First-principles data

When the recoil ejection of SiCl3 from the surface of H-terminated Si(111) (one H per surface Si) after addition of 5.2 HCl per nm² (kick along the outward normal to the group SiCl3 as a whole, which has 1 Si-Si bond to the surface and whose Si lies 1.72 Å below the highest atom, 1.15 nm² cell at 0 K, one trajectory after a recoil of 6.102 eV) is calculated with r²SCAN molecular dynamics, the net spin moment inside the atomic spheres of the SiCl3 at 185.59 fs is 0.00 μ_B.